When an O atom (bonded to 1 In and 3 Zn; 2.96 Å from the defect) at an O vacancy holding one H (charge +1; as H on metal; the missing O was bonded to 1 Ga and 2 Zn; nearest metals Ga at 1.9 Å, Zn at 2.1 Å, Zn at 2.2 Å, Zn at 3.0 Å and Ga at 3.0 Å) in low-density amorphous InGaZnO$_4$ (5.24 g/cm³) is calculated with r²SCAN (remark: not checked against measurements; a learned potential made the glass; includes a lasting rearrangement of the glass; without the cell's charged background, about 0.2 eV higher per unit of positive charge; with the core hole its sign may differ), the O 1s binding energy shift in the initial-state approximation, relative to the O mean in the pristine film is -0.01 eV and the O 1s binding energy shift without final-state effects, relative to the same atom in the absence of the defect is 0.07 eV. We ran r²SCAN on an O atom (bonded to 2 In and 2 Zn; 3.17 Å from the defect) at an O vacancy holding one H (charge +1; as H on metal; the missing O was bonded to 2 In and 2 Zn; nearest metals Zn at 2.0 Å, In at 2.2 Å, In at 2.2 Å, Zn at 2.5 Å and Zn at 3.5 Å) in amorphous In-Ga-Zn-O (In:Ga:Zn = 2:1:1) (remark: not checked against measurements; a learned potential made the glass; without the cell's charged background, about 0.2 eV higher per unit of positive charge; with the core hole its sign may differ) and found that its O 1s binding energy shift in the initial-state approximation, relative to the O mean in the pristine film is 0.23 eV and its O 1s binding energy shift without final-state effects, relative to the same atom in the absence of the defect is 0.15 eV. We ran r²SCAN on an O atom (bonded to 1 In, 1 Ga and 2 Zn; 3.84 Å from the defect) at interstitial H (charge +1; as a hydroxyl; nearest metals Zn at 2.5 Å, In at 2.6 Å, Ga at 2.6 Å, In at 3.3 Å and Ga at 3.4 Å) in amorphous In-Ga-Zn-O (In:Ga:Zn = 4:2:3) (remark: not checked against measurements; a learned potential made the glass; includes a lasting rearrangement of the glass; without the cell's charged background, about 0.2 eV higher per unit of positive charge; with the core hole its sign may differ) and found that its O 1s binding energy shift in the initial-state approximation, relative to the O mean in the pristine film is 0.28 eV and its O 1s binding energy shift without final-state effects, relative to the same atom in the absence of the defect is -0.08 eV. When an O atom (bonded to 1 In and 3 Zn; 2.78 Å from the defect) at an O vacancy (charge 0; the missing O was bonded to 1 In and 3 Zn; nearest metals Zn at 1.4 Å, Zn at 1.8 Å, In at 2.0 Å, Zn at 2.5 Å and Zn at 3.1 Å) in amorphous InZnO_x (In/Zn = 1/3) is calculated with r²SCAN (remark: not checked against measurements; a learned potential made the glass; the structure isn't a minimum in HSE06; with the core hole its sign may differ), the O 1s binding energy shift in the initial-state approximation, relative to the O mean in the pristine film is 0.01 eV and the O 1s binding energy shift without final-state effects, relative to the same atom in the absence of the defect is 0.07 eV. When an O atom (bonded to 3 In; 3.96 Å from the defect) at an O vacancy holding one H (charge +1; as H on metal; the missing O was bonded to 3 In; nearest metals In at 1.6 Å, In at 2.2 Å, In at 2.4 Å, In at 3.1 Å and In at 3.8 Å) in amorphous-phase In$_2$O$_3$ is calculated with r²SCAN (remark: not checked against measurements; a learned potential made the glass; includes a lasting rearrangement of the glass; without the cell's charged background, about 0.2 eV higher per unit of positive charge; with the core hole its sign may differ), the O 1s binding energy shift in the initial-state approximation, relative to the O mean in the pristine film is -0.32 eV and the O 1s binding energy shift without final-state effects, relative to the same atom in the absence of the defect is 0.14 eV. When an O atom (bonded to 4 In; to 3 In without the defect; 2.76 Å from the defect) at interstitial H (charge +1; as a hydroxyl; nearest metals Zn at 2.2 Å, Zn at 2.3 Å, In at 2.7 Å, In at 2.7 Å and In at 2.8 Å) in amorphous In-Ga-Zn-O (In:Ga:Zn = 4:1:1) is calculated with r²SCAN (remark: not checked against measurements; a learned potential made the glass; includes a lasting rearrangement of the glass; without the cell's charged background, about 0.2 eV higher per unit of positive charge; with the core hole its sign may differ), the O 1s binding energy shift in the initial-state approximation, relative to the O mean in the pristine film is 0.09 eV and the O 1s binding energy shift without final-state effects, relative to the same atom in the absence of the defect is 0.78 eV. We ran r²SCAN on an O atom (bonded to 1 In, 1 Ga and 1 Zn; 3.15 Å from the defect) at interstitial H (charge -1; as H on metal; nearest metals Zn at 1.7 Å, In at 1.8 Å, In at 2.7 Å, Zn at 3.3 Å and In at 3.4 Å) in amorphous In-Ga-Zn oxide (In:Ga:Zn = 1:3:6) (remark: not checked against measurements; a learned potential made the glass; usually not the lowest form at this charge; without the cell's charged background, about 0.2 eV higher per unit of positive charge; with the core hole its sign may differ) and found that its O 1s binding energy shift in the initial-state approximation, relative to the O mean in the pristine film is -0.35 eV and its O 1s binding energy shift without final-state effects, relative to the same atom in the absence of the defect is -0.05 eV. When an O atom (bonded to 2 In and 2 Zn; 2.55 Å from the defect) at interstitial H (charge -1; as a hydroxyl; nearest metals In at 2.5 Å, In at 2.6 Å, In at 2.8 Å, In at 2.8 Å and Zn at 3.4 Å) in amorphous In-Ga-Zn-O (In:Ga:Zn = 10:1:1) is calculated with r²SCAN (remark: not checked against measurements; a learned potential made the glass; it may ionize in a larger cell; metals trap two of the electrons, and in HSE06 such forms are almost never as stable as charge +1; without the cell's charged background, about 0.2 eV higher per unit of positive charge; with the core hole its sign may differ), the O 1s binding energy shift in the initial-state approximation, relative to the O mean in the pristine film is 0.48 eV and the O 1s binding energy shift without final-state effects, relative to the same atom in the absence of the defect is 0.29 eV.